First-principles data

formula & symmetry & method & remark & excess enthalpy over a mechanical mixture of R$\bar{3}$c PbZrO$_{3}$ and R$\bar{3}$c PbHfO$_{3}$ [meV/atom] \\
\hline
Pb$_{2}$HfZrO$_{6}$ & R$\bar{3}$ & ωB97X & doubtful: it includes the strain energy of another functional's geometry & 0.177 \\